crystal & space group & theory & result \\
\hline
Fe-Pd-Ni compound FePdNi$_4$ & C2/m & HSEsol & magnetic moment per atom 1.14 μ_B/atom \\
ordered CdGeP$_{1.5}$As$_{0.5}$ & C2 & LDA & calculated energy band gap 0.34 eV \\